DFT results

Q: What does PBE give for InGaAl2O6 [Cm] (remark: doubtful: it includes the strain energy of another functional's geometry)?
A: The energy of mixing ΔE_mix (reference states: GaAlO₃ and InAlO₃, both in space group C2/m) is 31.61 meV atom⁻¹.